Computed values

| formula | symmetry | system | method | surface energy [J m⁻²] |
|---|---|---|---|---|
| ordered Mg0.5Zn0.5F2(100) surface | Cmmm | slab thickness = 6.7 Å | DFT-PBE | 0.4 |